Task: estimate the r²SCAN result for an isolated Rh impurity in InNi₂La₂ (#55) (remark: it replaces Ni).
Answer: heat of solution at saturation 0.11 eV and change of volume 2.8 Å³ per solute atom

Q: What does r²SCAN give for an isolated Co impurity in Ni₁₂YB₆ (#166) (remark: it replaces Ni)?
A: The heat of solution at saturation is 0.03 eV and the change of volume is -0.2 Å³ per solute atom.

Task: estimate the r²SCAN result for an isolated Cu impurity in L10 PtNi (#123) (remark: it replaces Ni).
Answer: heat of solution at saturation 0.00 eV and change of volume 1.1 Å³ per solute atom

Task: estimate the r²SCAN+rVV10 result for a dilute Si solute in Tb4Sb3 (I-43d) (remark: it replaces Sb).
Answer: heat of solution at saturation 0.15 eV and change of volume -7.5 Å³ per solute atom

Task: estimate the r²SCAN result for an isolated Mo impurity in Y₈Si₁₁ (#44) (remark: it replaces Si).
Answer: heat of solution at saturation 1.62 eV and change of volume 1.1 Å³ per solute atom

Q: What does r²SCAN give for an isolated Sn impurity in L12 GaFe₃ (#221) (remark: it replaces Ga)?
A: The heat of solution at saturation is 0.63 eV, the change of volume is 6.9 Å³ per solute atom and the solute moment is -0.1 μB.

Task: estimate the r²SCAN result for an isolated Mg impurity in η2-AlCu (#12) (remark: it replaces Al).
Answer: heat of solution at saturation 0.29 eV and change of volume 3.7 Å³ per solute atom

Q: What does r²SCAN give for a dilute Si solute in ErPdAs (Pnma) (remark: it replaces As)?
A: The heat of solution at saturation is 1.54 eV and the change of volume is -0.9 Å³ per solute atom.